Computed values

r²SCAN run on orthorhombic BiCuSnS4 (bismuth copper tin sulfide) (Imma) finished: mean phonon frequency (Bi) = 82 cm-1, mean phonon frequency (Cu) = 100 cm-1, mean phonon frequency (Sn) = 119 cm-1, mean phonon frequency (S) = 225 cm-1